Computed values

r2SCAN run on KSbSe2(010) surface in P-1 finished: adsorption energy of CO by r2SCAN = -0.15 eV
r2SCAN run on NbPt3 in P21/m finished: adsorption energy of CO by r2SCAN = -1.598 eV
r2SCAN run on MnPd5Si(112) surface in P4/mmm finished: adsorption energy of CO by r2SCAN = -1.601 eV
r2SCAN run on Zr8C4O3(0001) surface in R-3m, slab: large finished: adsorption energy of CO by r2SCAN = -3.169 eV
r2SCAN run on Ni2Mn3O8(100) surface in C2/m finished: adsorption energy of CO by r2SCAN = -0.77 eV, adsorption energy of H2O by r2SCAN = -0.95 eV, adsorption energy of CO less that of H2O by r2SCAN = 0.18 eV
r2SCAN run on HfTi4N4 in I4/m (remark: −3.58 eV on another face) finished: adsorption energy of CO by r2SCAN = -3.305 eV
r2SCAN run on Zr2CoCuSn2(001) surface in P-4m2, slab: large finished: adsorption energy of CO by r2SCAN = -1.581 eV
r2SCAN run on NbGaSi(010) surface in Cmcm finished: adsorption energy of CO by r2SCAN = -1.29 eV
r2SCAN run on Mn3Pt5(221) surface in Cmmm finished: adsorption energy of CO by r2SCAN = -1.621 eV
r2SCAN run on Pd4Cu5Al(100) surface in P-1 finished: adsorption energy of CO by r2SCAN = -1.40 eV
r2SCAN run on Ti2Nb2C3(0001) surface in R-3m finished: adsorption energy of CO by r2SCAN = -2.97 eV
r2SCAN run on La2Rh3Si5 in Ibam, (010) surface, slab: large finished: adsorption energy of CO by r2SCAN = -1.218 eV
r2SCAN run on Zr2TiN(0001) surface in P63/mmc, slab: large finished: adsorption energy of CO by r2SCAN = -4.098 eV
r2SCAN run on MnPt5(131) surface in Cmmm, slab: large finished: adsorption energy of CO by r2SCAN = -1.86 eV
r2SCAN run on ScNi(110) surface in Pm-3m finished: adsorption energy of CO by r2SCAN = -2.20 eV
r2SCAN run on ScZrN2(110) surface in P4/mmm finished: adsorption energy of CO by r2SCAN = -0.65 eV